Calculated properties

LDA run on monoclinic ordered AlZrSe₁.₅S₁.₅ in Pm (remark: doubtful: it includes the strain energy of another functional's geometry) finished: ΔH_f = -1.15 eV/atom
r2SCAN run on cubic PuPd₃C in Pm-3m finished: ΔH_f = -0.11 eV/atom